Calculated properties

## a 2-atom Pt cluster on bare MgO(100), lowest form found, unreacted with the surface
rev-vdW-DF2 results
remark: the same calculation in r2SCAN+rVV10 missed its lab check
binding energy per atom against isolated adatoms (positive if bound): 0.41 eV
energy to detach one atom as an isolated adatom: 0.83 eV
energy per atom relative to the bulk metal: 2.84 eV

## InGaZnO4 (space group P2/m), F_i-Al_Ga associate, Ga and Zn ordered in rows, charge +2, spin 3/2, about C1 symmetry, nucleus: O with 1 Ga at 1.84 Å and 1 Al at 1.96 Å, 3.74 Å from the atom with the most spin
HSE06 results
isotropic ¹⁷O hyperfine coupling a: -16.8 MHz
axial ¹⁷O hyperfine coupling b (A∥ = a + 2b): -34.4 MHz
quadrupole coupling eQVzz/h of ¹⁷O: -10.4 MHz
field-gradient asymmetry η: 0.38
net spin on the atom (in its Voronoi cell): 0.656 electrons
net s spin on the atom (in its PAW sphere): 0.011 electrons

## wurtzite ZnO doped with La (4.17% of cation sites), charge-compensated by cation vacancies (2.08% of cation sites), zero stress, one Zn45La2O48 special quasirandom structure (SQS), single-domain
r²SCAN results
remark: the same calculation in r2SCAN+rVV10 missed its lab check
piezoelectric constant d33: 13.2 pm/V
piezoelectric constant d31: -6.0 pm/V
piezoelectric constant d15: -12.0 pm/V
piezoelectric constant d33,f of a clamped film (along c): 7.25 pm/V

## gas-phase dissociation Rh(OMe)2 → Rh(OMe) + OCH3
CCSD(T)//ωB97X-D3(BJ) results
remark: not checked against measurements
bond dissociation energy at 0 K: 3.30 eV

## Si-I, Nb_i, charge +1, spin 1, about C3v symmetry, nucleus: Si with 4 Si at 2.33 to 2.46 Å and 1 Nb at 2.44 Å, 2.44 Å from the atom with the most spin
HSE06 results
remark: sensitive to the k-mesh; rough, as it's sensitive to the k-mesh; the isotropic part lacks core polarization
principal ²⁹Si hyperfine value (smallest in size): 13.1 MHz
principal ²⁹Si hyperfine value (middle in size): 13.1 MHz
principal ²⁹Si hyperfine value (largest in size): 13.1 MHz

## B82-Zr2Al, relaxed using the r2SCAN functional
LAK + Boltzmann transport with a constant mean free path results
remark: the same calculation in r2SCAN missed its lab check; a component's sign depends on the scattering that is assumed
ordinary weak-field Hall coefficient at 295 K (negative if electron-like) (field along a): 0.271 ×10⁻¹⁰ m³/C
ordinary weak-field Hall coefficient at 295 K (negative if electron-like) (field along c): 3.85 ×10⁻¹⁰ m³/C
ordinary weak-field Hall coefficient at 295 K (negative if electron-like) (averaged over directions): 1.46 ×10⁻¹⁰ m³/C

## clean (110) surface of tungsten, reaction Si2Cl6 → Si2Cl5* + Cl* at a full inhibitor layer of butanethiol (bound by BuSH → C4H9* + S* + ½ H2; 2.7 per nm²), lateral cell area: 1.48 nm²
rev-vdW-DF2//r²SCAN+rVV10 results
remark: not checked against measurements
reaction energy (from the separated reactants to the adsorbed products): -0.26 eV

## H/Si(001)-(2×1) with one As atom at the nearest like surface site not directly bonded to the active site, reaction H* + H* → H2(g) (recombinative desorption) at neighbouring atoms of two dimers in one row (Si-H and Si-H), As with no H attached, in-plane cell area 2.36 nm2
transition-state theory on HSE06-D3(BJ)//r²SCAN+rVV10 results
remark: r2SCAN+rVV10 missed its lab check on barriers
log10 of the rate constant of crossing the barrier in s⁻¹ (400 °C): -3.0
log10 of the rate constant of crossing the barrier in s⁻¹ (600 °C): 0.9
log10 of the rate constant of crossing the barrier in s⁻¹ (800 °C): 3.4
log10 of the rate constant of crossing the barrier in s⁻¹ (1000 °C): 5.1